Computed values

We ran r2SCAN meta-GGA on oxygen at the nitrogen position (ON) in β-silicon nitride (in its lowest form at each charge) (remark: not checked against measurements) and found that its isotropic principal value of the elastic dipole (positive if it expands the crystal) (charge +1, Fermi level at the valence band top) is -1.8 eV.